Calculated properties

formula & space group & theory & shear modulus [GPa] & Young's modulus [GPa] & experiment \\
\hline
Ca2AgBiTe4 & Cmmm & r²SCAN+rVV10 & 22 & 56 & - \\
K$_2$NaMoO$_3$F$_3$ & No. 146 & r²SCAN+rVV10 & 29 & 74 & - \\
KVTeO6 & Ima2 & r²SCAN+U & 38.6 & 98.6 & - \\
Cu$_3$TiO$_4$ & No. 10 & r²SCAN+U & 41 & 113 & - \\
B27 iron monoboride & - & r2SCAN meta-GGA & 164.5 & 401 & Young's modulus = 343 GPa (298 K) \\
Cs2MnZrTa2O6F6 & C2/m & r²SCAN+U+rVV10 & 44 & 110 & - \\
cuprous ferrite & No. 33 & r²SCAN+U & 27 & 75 & - \\
NaMo$_3$Te$_3$ & No. 176 & r2SCAN meta-GGA & 19 & 47 & - \\
MgTi$_2$N$_3$ & No. 164 & r2SCAN meta-GGA & 184 & 441 & - \\
La2Ti4O11 & P63 & r2SCAN meta-GGA & 58 & 153 & - \\
zirconium selenite & No. 148 & r²SCAN+rVV10 & 17 & 39 & - \\
SrCuBS$_4$ & No. 136 & r2SCAN meta-GGA & 14 & 37 & - \\
B$_3$O$_2$F$_5$ & No. 4 & r2SCAN meta-GGA & 17 & 40 & - \\
PdPo7O16 & P-1 & r2SCAN meta-GGA & 33 & 85 & - \\
FeRu$_2$Al$_4$Si & No. 123 & r2SCAN meta-GGA & 95 & 243 & - \\
Ta3W4GeSi13 & C2 & r²SCAN+rVV10 & 178 & 420 & - \\